Computed values

Crystal	Symmetry	Functional	Result
Fe₄ZrP₂	P4₂/mnm	r2SCAN	magnetization 1.22 T; spin polarization at EF -45 %
GaSr₆N	C2/m	r2SCAN+rVV10	magnetization 0.063 T; spin polarization at EF 14 %
V₄O₉	Pnma	r2SCAN	magnetization 0.16 T; spin polarization at EF 100 %
EuO(NO3)	Aem2	r2SCAN+rVV10	magnetization 0.94 T
CrSeS	P2₁/m	r2SCAN+rVV10	magnetization 0.47 T; spin polarization at EF 55 %
6H-perovskite Ir₂NiBa₃O₉	-	r2SCAN	magnetization 0.34 T; spin polarization at EF -100 %
NbCrS₅	P2₁/m	r2SCAN+rVV10	magnetization 0.24 T; spin polarization at EF 54 %
Ba5V5O14	P-3m1	r2SCAN	magnetization 0.034 T